(101) Ag1 Dy1 Sb2 surface (P4/nmm), 7.9-Å-thick slab by DFT (PBEsol) → density of states within about 0.2 eV of the Fermi energy 1.966 states/eV per atom, spin polarisation near the Fermi level -79.51 %, maximum local spin moment 4.641 μ_B